Simulation summary

H:Si(001)-2×1, reaction GeCl2(g) + H* → GeHCl2* (insertion in a surface bond) at a surface Ge atom next to Si, calculated in a cell of 2.36 square nanometers; r2SCAN+rVV10; length of the new Ge-Ge bond in the product: 2.42 Å; new Ge-H bond length in the product: 1.53 Å